First-principles data

| Compound | Space group | Case | Method | Remark | Result |
|---|---|---|---|---|---|
| BaCaMnO4 (barium calcium manganese oxide) | I4mm | +0.5% uniaxial strain along [001] | DFT-HSE06 | doubtful | hole eff. mass (directional harmonic avg.) 1.103 m_e |
| Hf3ZrO8 (hafnium zirconium oxide) | I-42m | +2% biaxial strain in the (001) plane | LAK | doubtful | hole eff. mass (directional harmonic avg.) 1.436 m_e |
| Pb4CdS5 | Immm | - | DFT-r2SCAN | - | hole eff. mass (directional harmonic avg.) 0.322 m_e |
| FO4SeTl3 | I4/mcm | +1.2% uniaxial strain along [001] | DFT-PBEsol | - | hole eff. mass (directional harmonic avg.) 0.840 m_e; energy relative to the unstrained structure 0.163 meV atom⁻¹; uniaxial stress (tension positive) 0.323 GPa |
| thiourea (CH4N2S) | Pnma | at 6 GPa | HSE06+D3 | doubtful | hole eff. mass (directional harmonic avg.) 0.933 m_e |
| HfSn5N8 | R-3m | - | WC | doubtful | hole eff. mass (directional harmonic avg.) 1.294 m_e |
| dimorphite (tetraarsenic trisulfide) | Pnma | - | rev-vdW-DF2 | - | hole eff. mass (directional harmonic avg.) 1.224 m_e |
| Rb2InBiCl6 | R3 | on the lattice of K2InBiCl6 | DFT-PBEsol | - | hole eff. mass (directional harmonic avg.) 0.243 m_e |
| cubic spinel zinc gallate | - | +1% biaxial strain in the (001) plane | DFT-PBEsol | doubtful | hole eff. mass (directional harmonic avg.) 1.628 m_e |
| Cl5MoORb2 | I4mm | +2% biaxial strain in the (110) plane | DFT (LDA) | doubtful: the gap is so narrow that the bands may be inverted | hole eff. mass (directional harmonic avg.) 2.202 m_e |
| Mo2S2SeTe | - | 2D form, +2.4% biaxial strain in its plane | r²SCAN+rVV10 | - | hole eff. mass (directional harmonic avg.) 2.751 m_e |
| Y3ScO6 (yttrium scandium oxide) | R-3 | +2.25% biaxial strain in the (10-10) plane, other dimensions held | DFT-r2SCAN | - | hole eff. mass (directional harmonic avg.) 1.635 m_e; energy relative to the unstrained structure 14.35 meV atom⁻¹; mean in-plane stress σ∥ (positive = tensile) 7.240 GPa |